DFT results

Task: estimate the MACE-MPA-0 (machine-learned potential) result for the (100) surface of InGaAs₂ in C2 (8.4 Å thick).
Answer: surface energy σ 0.47 J/m2